[SevenNet-l3i5+D3(BJ) (machine-learned potential)] 2H-silicon carbide [P63mc], wurtzite input cell: relative energy E_rel (reference: P3m1 structure) = 1.11 meV atom⁻¹